Simulation summary

- oxygen interstitial (O_i) in amorphous In-Ga oxide with In:Ga = 1:1, at a site where it rests at charge 0 as a peroxide ion, with O bonded to Ga at 1.94 Å, In at 2.27 Å, and O bonded to Ga at 1.89 Å, Ga at 2.07 Å: DFT (r2SCAN) (remark: a learned potential made the glass; not checked against measurements, and a related check on crystals missed; one site in one model) (-2/0) defect level above the top of the valence band 1.11 eV